{"formula": "Ta₆Mo₅Co", "sg": "#71", "xc": "r2SCAN meta-GGA", "D(EF) [per eV per atom]": 0.54}